First-principles data

With r2SCAN, we obtain for tetragonal Ge2Pt5 in P4/mmm a volume-normalised absorption cross-section of a small spherical particle in water over 400–700 nm of 9.4 μm²/μm³ and a volume-normalised absorption cross-section of a small spherical particle in water over 700–1350 nm of 1.7 μm²/μm³.